Simulation summary

Calculations on Au5Cu4 in I4/mmm, No. 139 with r2SCAN (remark: without LO-TO splitting) yield a top zone-centre optical mode of 176 cm⁻¹.